1. monoclinic Nb$_4$NiRu (P2/m, no. 10): r2SCAN (remark: doubtful: the cell and its end members may not have kept one structure) mixing enthalpy with respect to I4/mmm Nb$_2$Ru and I4/mmm Nb$_2$Ni 107.6 meV atom⁻¹